Computed values

crystal; symmetry; case; theory; remark; result
4H-SiC; -; F in an interstitial position next to Al substituting for Si (F_{i}–Al_{Si}), 4H polytype, charge 0, on the Si site with 4 C at 1.88 to 1.89 Å, atom: Al with 1 F at 1.72 Å, 3 C at 1.92 to 1.95 Å and 3 Si at 2.62 to 2.64 Å, part of the defect; r2SCAN ΔSCF; such values missed their lab check, which had only other elements; "Al 2p binding energy minus that of aluminum substituting for silicon in charge state -1 1.24 eV; initial-state term of ΔEB(Al 2p) (reference: Al on the Si site, defect charge -1) 1.14 eV; final-state relaxation contribution to the Al 2p BE shift (reference: Al on the Si sublattice at charge -1) 0.10 eV"
amorphous phase of In-Ga-Zn-O with 2:1:2 cation stoichiometry; -; "O atom (bonded to 2 In, 1 Ga and 1 Zn; 3.32 Å from the defect) at interstitial H (charge +1; as a hydroxyl; nearest metals Zn at 2.4 Å, Zn at 2.4 Å, In at 2.5 Å, In at 2.6 Å and Ga at 2.7 Å)"; HSE06 on r2SCAN geometries; "such values missed their lab check; a learned potential made the glass"; C_Q(¹⁷O) 4.01 MHz
ZrO2:Ba (Pca2₁, 6.25% cation-site substitution, 3.12% of O sites vacant for charge balance); -; (001) layer under equibiaxial strain of -2%, one Zr30Ba2O62 special quasi-random cell, domain-wall-free switching through Pbcm with oxygen displaced across the cation layers; r²SCAN; not checked against measurements; "ferroelectric switching energy barrier 108.7 meV per formula unit; E_reversed − E_initial (dopants fixed in place) 0.1 meV per formula unit; c-axis spontaneous polarization, half the polarization change on switching 58.3 μC/cm2"
wurtzite AlN; P63mc; Zr substituting for Al next to Zn substituting for Al (Zr_{Al}–Zn_{Al}), charge -1, spin 1/2, about Cs symmetry, nucleus: Zn with 4 N at 1.99 to 2.06 Å, part of the defect, 2.87 Å from the atom with the most spin; DD-PBE0 on HSE06 geometries; -; local spin population from Voronoi analysis 0.020 electrons
formation of RhH(CH2CHCH2)(GeH3)(CO)2 from Rh(CH2CHCH2)(CO)2 and GeH4 by gas-phase oxidative addition; -; -; ωB97X-D3(BJ); a species has a lower, rearranged form; Hirshfeld charge at the Rh center of the product 0.23 e
elementary step HCOOH* → HCOO* + H* on Cl-covered Ru(0001) with 5.9 preadsorbed Cl atoms per nm²; -; supercell area of 1.02 nm²; r2SCAN+rVV10//rev-vdW-DF2; "the same calculation in rev-vdW-DF2 missed its lab check on clean surfaces' barriers; any barrier to entering the layer is left out"; transition-state energy relative to the gas-phase reactant -0.59 eV
bare Mo(110); -; "surface Mo atom (bonded to H and 10 Mo; level with the adsorbate-free surface's top heavy atom) beside reacted W(NtBu)2(NMe2)2 (split into C10H24N3W (on Mo) and C2H6N (on Mo)), coverage 0.65 per nm²"; r2SCAN on r2SCAN+rVV10 geometries; other products may be lower; "Bader charge on Mo in the ground state 0.08 e; q_Bader(Mo) with the core hole (hole charge included) -0.35 e"
AlI3 on Al/Co-terminated CoAl(110) with 6.6 preadsorbed Cl atoms/nm²; -; supercell area of 0.91 nm²; RPBE//rev-vdW-DF2; "the same calculation in rev-vdW-DF2 missed its lab check on clean surfaces; the layer rearranges into a higher form than its reference, and a lower one may exist; an adsorbate has partly split; it may split as it lands; a ligand has nearly left the adsorbed molecule"; ΔE_ads relative to the clean surface (positive = weaker adsorption) 2.40 eV
polar orthorhombic (Pca21) Hf0.75Zr0.25O2 with Al on 6.25% of the cation sites and compensating vacancies on 1.56% of the O sites; -; stress-free, one quasi-random Hf23Zr7Al2O63 cell; PBEsol; not checked against measurements; "bulk modulus K (VRH) 194 GPa; VRH shear modulus 87 GPa"
initially bare monoclinic WO3(001), after replacing 0.9 O per nm² by 2 F each; -; removal of one surface atom as WO2F2(g), 1.08 nm² cell; rev-vdW-DF2//r2SCAN+rVV10; "not checked against measurements; an upper bound"; minimum removal energy over the sites sampled, any ligands coming from the surface 3.99 eV
the aqueous cleavage of the W-N bond of WO2(OH)-NHWO2OH (a cluster model of the oxidised surface of a nitride of W) by H3PO4; -; 3 further explicit waters, etchant at 1 mol/L, an alternative to the lowest path found, a path on which the metal first binds the new group; ωB97M-V/SMD//B3LYP-D4; "this method missed its lab check; the metal has fewer neighbors than in many solids, so may react far more easily than its film; the metal may hold too few waters; ωB97M-V's barriers on metals are below measured ones; forms with a further bridge, which can be much lower, were left out"; Gibbs free energy of activation ΔG‡ at 25 °C for the greatest climb from the reactants or any previously reached minimum 38.8 kJ mol⁻¹
amorphous SiO2 with 4.1 F per nm²; -; etch step (*O)3SiF + HF(g) + NH3(g) → (*O)2SiF2 + *OH + NH3(g) (HF breaking the Si-O back bond, with NH3 as the proton's relay), at the Si that starts bonded to F at 1.56, O at 1.61, O at 1.62 and O at 1.64 Å, whose 1.64 Å bond breaks, 1.45 nm² cell; RPBE//r2SCAN+rVV10; "not checked against measurements; one patch of a glass that a learned potential made; one site of one small amorphous model; the surface is metastable, as it has a lower form"; "simultaneous adsorption energy of both reactant molecules (below zero when bound) -0.23 eV; ΣE(isolated products) − ΣE(isolated reactants) -1.23 eV; ΔEr for the most favorable site identified (isolated reactants → isolated products) -1.31 eV; final-state energy relative to the separated reactants (products still adsorbed) -1.60 eV; E_des of the gaseous product 0.37 eV"
acid dissociation [Ba(NO3)(H2O)8]⁺ ⇌ [Ba(NO3)(OH)(H2O)7] + H⁺ in water; -; ligand, in any protonation state: nitrate; LC-ωPBE-D3(BJ)/SMD//B3LYP-D4 with no outer waters and a literature proton hydration energy; "the same calculation in ωB97M-V/SMD missed its lab check; the method's mean absolute error on like measurements is 4.1 log units"; negative base-10 logarithm of the acid dissociation constant at 25 °C 20.0
cubic BAs; F-43m; O interstitial at the B-core 90° Shockley partial dislocation, Burgers vector 1/6⟨112⟩, line along ⟨110⟩, glide plane (111), core structure: glide set, with the double-period reconstruction, one defect per 13.5 Å of line; HSE06 on r2SCAN geometries; not checked against measurements; "ground-state charge of the core-segregated defect with EF at the middle of the band gap 0.00 e; ground-state charge of the defect in bulk material away from the dislocation, EF at the middle of the band gap 0.00 e"
gaseous B(PH3); -; name: (phosphine)boron; binary-encounter-Bethe (BEB) theory on G0W0 levels//ωB97X-D3(BJ); "not checked against measurements; a ground state's spin is unsure"; "total electron-impact ionization cross section at 8 eV 0.175 Å²; total electron-impact ionization cross section at 10 eV 0.889 Å²; total electron-impact ionization cross section at 12 eV 1.67 Å²; total electron-impact ionization cross section at 15 eV 2.62 Å²; total electron-impact ionization cross section at 20 eV 4.48 Å²; total electron-impact ionization cross section at 30 eV 6.73 Å²"
rutile SnO2(110) fluorinated to a coverage of 9.3 F atoms/nm²; -; reaction Sn(OiPr)* + F* + iPrOH(g) → Sn(OiPr)2* + HF(g) at a top Sn atom (originally bonded to 5 O and 1 F), 1.29 nm² supercell; HSE06-D3(BJ)//r2SCAN+rVV10; "not checked against measurements; a state may be metastable; sensitive to the slab's thickness"; ligand uptake energy (negative = exothermic) 2.33 eV